2H-tantalum disulfide, two-dimensional crystal, 5-layer slab | PBE | near-Fermi-level density of states (DOS, window half-width ≈ 0.2 eV): 0.745 states/eV per atom
rock-salt ScS [Fm-3m], (110) surface, 9.1 Å film | optB86b-vdW | near-Fermi-level density of states (DOS, window half-width ≈ 0.2 eV): 0.755 states/eV per atom
NiH [Fm-3m], (110) surface, 10.5 Å film | revPBE (remark: doubtful) | near-Fermi-level density of states (DOS, window half-width ≈ 0.2 eV): 0.589 states/eV per atom
NiPdGeSi [P2₁/m] | PBE | near-Fermi-level density of states (DOS, window half-width ≈ 0.2 eV): 0.346 states/eV per atom
molybdenum diphosphide(100) [C2/m], d_slab = 3.7 Å | LDA | near-Fermi-level density of states (DOS, window half-width ≈ 0.2 eV): 0.578 states/eV per atom
NbTaCN(112̄0) [R3m], d_slab = 4.7 Å | PBE | near-Fermi-level density of states (DOS, window half-width ≈ 0.2 eV): 0.631 states/eV per atom
TiSi [Cmmm], (100) surface, 9.0 Å film | revPBE | near-Fermi-level density of states (DOS, window half-width ≈ 0.2 eV): 0.769 states/eV per atom
rock-salt ZrN [Fm-3m], (110) surface, 9.7 Å film | optB88-vdW | near-Fermi-level density of states (DOS, window half-width ≈ 0.2 eV): 0.381 states/eV per atom
Ta₄ZrC₅(010) [Immm], d_slab = 4.5 Å | PBE | near-Fermi-level density of states (DOS, window half-width ≈ 0.2 eV): 0.412 states/eV per atom
AuBi2, (111) film, about 8 Å thick, with Sb for the outermost Bi | PBEsol | near-Fermi-level density of states (DOS, window half-width ≈ 0.2 eV): 0.582 states/eV per atom
ReMoS₄ [Pm], two-dimensional crystal, 2-layer slab | PBE+D3(BJ) (remark: doubtful: the k-mesh, or the interpolation on it, may be too coarse) | near-Fermi-level density of states (DOS, window half-width ≈ 0.2 eV): 0.486 states/eV per atom
ordered Sn₀.₅Ge₀.₅(100) [C2/m], d_slab = 5.4 Å | r2SCAN+rVV10 (remark: doubtful) | near-Fermi-level density of states (DOS, window half-width ≈ 0.2 eV): 0.434 states/eV per atom
GaSbTe₃ [R3m], two-dimensional crystal, 1 monolayer | PBEsol+D3(BJ) (remark: doubtful) | near-Fermi-level density of states (DOS, window half-width ≈ 0.2 eV): 0.260 states/eV per atom
molybdenum [Im3̄m] | optB88-vdW | near-Fermi-level density of states (DOS, window half-width ≈ 0.2 eV): 0.655 states/eV per atom | average electron speed at the Fermi level: 7.957 10⁵ m/s
LaNiSi [I41md], (110) surface, 7.3 Å film | PBEsol | near-Fermi-level density of states (DOS, window half-width ≈ 0.2 eV): 0.669 states/eV per atom
hexagonal tantalum disilicide(0001), d_slab = 11.0 Å | r2SCAN | near-Fermi-level density of states (DOS, window half-width ≈ 0.2 eV): 0.684 states/eV per atom
face-centered cubic titanium(110), d_slab = 10.0 Å | rev-vdW-DF2 | near-Fermi-level density of states (DOS, window half-width ≈ 0.2 eV): 1.637 states/eV per atom
VTi₂C₂N(110) [I4mm], d_slab = 8.4 Å | PBEsol | near-Fermi-level density of states (DOS, window half-width ≈ 0.2 eV): 0.351 states/eV per atom
AlB2-type chromium diboride(112̄0), d_slab = 4.4 Å | LDA | near-Fermi-level density of states (DOS, window half-width ≈ 0.2 eV): 0.570 states/eV per atom | spin polarization near the Fermi level: 16.23 % | largest single-site spin moment (m_max): 0.356 μ_B
4H-copper(0001) [P6₃/mmc], d_slab = 18.7 Å | PBE | near-Fermi-level density of states (DOS, window half-width ≈ 0.2 eV): 0.327 states/eV per atom
rock-salt lutetium bismuthide(001) [Fm3̄m], d_slab = 12.3 Å | PBEsol | near-Fermi-level density of states (DOS, window half-width ≈ 0.2 eV): 0.154 states/eV per atom
ordered W₀.₆Mo₀.₄Si₂(001) [Fmmm], d_slab = 11.3 Å | r2SCAN (remark: doubtful) | near-Fermi-level density of states (DOS, window half-width ≈ 0.2 eV): 0.361 states/eV per atom
B2 AuLu(110), d_slab = 5.0 Å | WC | near-Fermi-level density of states (DOS, window half-width ≈ 0.2 eV): 0.609 states/eV per atom
GaPd₂Sb(100) [Pmn2₁], d_slab = 5.6 Å | r2SCAN | near-Fermi-level density of states (DOS, window half-width ≈ 0.2 eV): 0.541 states/eV per atom